First-principles data

crystal  space group  method  result
nickel tin telluride (NiSnTe)  Pmn2_1  DFT-r2SCAN  absorption of a small sphere in water (400 to 700 nm) 11 μm²/μm³; absorption of a small sphere in water (700 to 1350 nm) 2.5 μm²/μm³
CsMgScS3  Cmcm  r2SCAN + spin-orbit coupling  r2SCAN gap with the coupling 2.49 eV